germanium (Ge), substitutional gold dopant, at the measured lattice, charge 0, spin 1/2, about Cs symmetry, nucleus: Ge with 4 Ge at 2.44 to 2.45 Å, 4.0 Å from the atom with the most spin, mean of 2 alike by r2SCAN on HSE06 geometries (remark: sensitive to the k-mesh; the isotropic part lacks core polarization) -> isotropic ⁷³Ge hyperfine coupling a -5.02 MHz, axial ⁷³Ge hyperfine coupling b (A∥ = a + 2b) -1.06 MHz
α-quartz GeO2 (P3121), Mg on Ge's site, charge +1, spin 3/2, about C2 symmetry, nucleus: Ge with 4 O at 1.73 to 1.75 Å, 4.03 Å from the atom with the most spin, mean of 2 alike by HSE06 (remark: a lower, rearranged state exists; the ground state is unsure; the isotropic part lacks core polarization) -> isotropic ⁷³Ge hyperfine coupling a 4.69 MHz, axial ⁷³Ge hyperfine coupling b (A∥ = a + 2b) -0.03 MHz
zinc blende SiGe (F$\bar{4}$3m), palladium-for-silicon substitution, an ordered alloy, charge -1, spin 1/2, about C1 symmetry, nucleus: Ge with 4 Si at 2.40 Å, 5.96 Å from the atom with the most spin by DD-PBE0 on HSE06 geometries (remark: not the lowest state that a search found; the ground state is unsure; sensitive to the k-mesh; the isotropic part lacks core polarization) -> isotropic ⁷³Ge hyperfine coupling a -15.8 MHz, axial ⁷³Ge hyperfine coupling b (A∥ = a + 2b) -1.49 MHz